With LAK, we obtain for CaPbO2S (P4mm) a density of states within about 0.2 eV of the Fermi energy of 0.121 states/eV per atom.
Calculations on BaAgSi6 (P4/mmm) with HISS+SOC (remark: doubtful) yield a density of states within about 0.2 eV of the Fermi energy of 0.262 states/eV per atom.